SnC (space group P6_3mc, No. 186), +1.6% uniaxial deformation along [11-20], cell otherwise fixed by DFT (LDA) -> m_e* 0.09 m₀
wurtzite CdTe (space group P6_3mc, No. 186), +1.6% biaxial strain parallel to (10-10) by DFT-PBEsol -> m_e* 0.06 m₀; vs experiment: unstrained CdTe (phase not stated): electron mass = 0.096 m_e (zone-centre band edge, estimated for 0 K)
YHf4Fe5 (space group P4/mmm) by DFT (r2SCAN) -> formation energy per atom -0.04 eV/atom
B5AlN4P2 (space group R3, No. 146), +0.5% biaxial strain parallel to (0001) by rSCAN -> m_e* 0.70 m₀